Calculated properties

Within MACE-MPA-0 (machine-learned potential), SnGeSeTe (R3m) is found to have a C44 of 15.94 GPa, a Hill-averaged Poisson ratio of 0.294, an isotropic aggregate V_P of 2.838 km s⁻¹, a transverse elastic wave velocity in the polycrystal of 1.534 km s⁻¹ and a Debye temperature Θ_D from the average sound velocity of 166.6 K. Within HSE, BaSrCd2Sb4 (P4mm) (1/1 superlattice) is found to have a ΔH_f of -0.69 eV/atom. Within GLLB-SC, zinc-blende GeC (F-43m) is found to have a hole effective mass (harmonic mean over directions) of 0.342 m₀. Within SOGGA, La2Pd2Ag (Cmmm) is found to have an electronic DOS in a window of about ±0.4 eV centered on the Fermi energy of 0.732 states/eV per atom. In experiments on ZrB2 (P6/mmm), the bulk modulus is 218 GPa. Within r²SCAN, AlB2-type zirconium diboride is found to have a bulk modulus B_0 of 243 GPa. Within GGA-PBEsol, antiperovskite Lu3AlC is found to have a mean atomic volume of 20.6 Å3/atom. Zn2SeS (P4/mmm) (1 + 1 superlattice) was studied in r²SCAN+D3(BJ), where its mean atomic volume equals 17.2 Å3/atom. indium(I) selenide (In2Se) (R-3m) was studied in BEEF-vdW, where its calculated bandgap equals 0.00 eV.